Simulation summary

Cd1 Cs1 Sb1 Se3 in Cc, #9 by r²SCAN+rVV10 → indirect-gap exciton binding energy corrected for screening by lattice polarization 0.0578 eV, ground-state exciton binding energy including lattice screening 0.0578 eV, lowest-exciton radius r_exc including lattice polarization 11.3 Å, phonon energy at which the cumulative ionic screening reaches 90% of its total 27 meV, relative reduction in the lowest exciton's binding energy due to phonon screening 46 %
LiBa2AgPo4 in P-4m2 by r²SCAN, from the optical spectrum → conduction-electron plasma energy 4.24 eV
Cs2 H6 Rh1 Tl1 in Fm-3m, #225 by r²SCAN+rVV10 → average volume per atom 16.3 Å³ per atom
Sr3Ni6Zn2Ge in P-3m1 by r²SCAN → average volume per atom 19.2 Å³ per atom